First-principles data

formula; space group; case; method; remark; result; lab value
tetragonal AgAl3; P4/mmm, no. 123; -; rSCAN; doubtful; mean Fermi velocity ⟨vF⟩ 9.863 10⁵ m/s; -
fcc calcium; Fm-3m, no. 225; under an applied pressure of 3 GPa; PBEsol; -; "mean Fermi velocity ⟨vF⟩ 3.014 10⁵ m/s; G_VRH 8.22 GPa; VRH Young's modulus 22.31 GPa; stiffness matrix element C11 30.66 GPa; stiffness matrix element C12 23.93 GPa; stiffness matrix element C44 14.70 GPa"; "Ca (Fm-3m) at ambient pressure: C11 22.8 GPa (single crystal), C12 18 GPa; Ca (fcc, Fm-3m) at ambient pressure: shear modulus 7.4 GPa, Young's modulus 19.6 GPa (300 K, annealed), C44 16.3 GPa (single crystal, 295 K)"
cubic RhAl3; Pm-3m, no. 221; -; PBEsol; doubtful; mean Fermi velocity ⟨vF⟩ 5.983 10⁵ m/s; -
hexagonal ordered Hf0.5Ti0.5N; P-6m2, no. 187; lattice parameters set to HfZrN2 values; PBEsol; doubtful; mean Fermi velocity ⟨vF⟩ 3.686 10⁵ m/s; -
L12 ScGa3; Pm-3m, no. 221; (111) in-plane biaxial strain of -2.25%, no out-of-plane cell relaxation; PBEsol; doubtful; mean Fermi velocity ⟨vF⟩ 6.096 10⁵ m/s; -
Ti2AgAl; P3m1; -; PBE+rVV10L; -; mean Fermi velocity ⟨vF⟩ 2.565 10⁵ m/s; -
face-centered cubic silver; -; -; r²SCAN; -; "mean Fermi velocity ⟨vF⟩ 14.68 10⁵ m/s; Drude ħω_p (rms average over x, y and z) 9.331 eV; mean ρ0 × λ over crystal directions 8.523 10⁻¹⁶ Ω m²"; plasma energy 9.2 eV (Drude fit with constant interband permittivity)
L12 AuCu3; -; -; PBE; doubtful; mean Fermi velocity ⟨vF⟩ 8.296 10⁵ m/s; -
hcp cadmium; -; -; PBE; -; "mean Fermi velocity ⟨vF⟩ 12.24 10⁵ m/s; Drude ħω_p (rms average over x, y and z) 8.072 eV; in-plane Drude plasma frequency 7.732 eV; ħω_p,c 8.713 eV; mean ρ0 × λ over crystal directions 10.80 10⁻¹⁶ Ω m²; ab-plane ρ × λ 11.21 10⁻¹⁶ Ω m²"; -
L12 TiPd3; -; lattice parameters set to TiZn3 values; r²SCAN; -; "mean Fermi velocity ⟨vF⟩ 2.726 10⁵ m/s; Drude ħω_p (rms average over x, y and z) 2.703 eV; mean ρ0 × λ over crystal directions 30.67 10⁻¹⁶ Ω m²"; -
anti-CdI2-type tantalum hemicarbide; -; under an applied pressure of 6 GPa; rSCAN; doubtful; mean Fermi velocity ⟨vF⟩ 4.576 10⁵ m/s; -
hexagonal TaGe; P63/mmc, no. 194; -; PBEsol; doubtful; mean Fermi velocity ⟨vF⟩ 3.752 10⁵ m/s; -
hexagonal zirconium dialuminide (ZrAl2); P6/mmm, no. 191; -; PBEsol; -; "mean Fermi velocity ⟨vF⟩ 6.239 10⁵ m/s; G_VRH 71.32 GPa; VRH Young's modulus 176.9 GPa; stiffness matrix element C11 204.9 GPa; stiffness matrix element C12 73.52 GPa; stiffness matrix element C13 71.70 GPa"; -
L12 Ni3Ge; -; under an applied pressure of 12 GPa; PBE; -; mean Fermi velocity ⟨vF⟩ 1.661 10⁵ m/s; -
CsCl-type MgPd; -; -; RPBE; doubtful; mean Fermi velocity ⟨vF⟩ 6.307 10⁵ m/s; -
tetragonal RhCuTi2; P4/mmm, no. 123; lattice parameters set to RhCuAl2 values; WC; doubtful; mean Fermi velocity ⟨vF⟩ 2.525 10⁵ m/s; -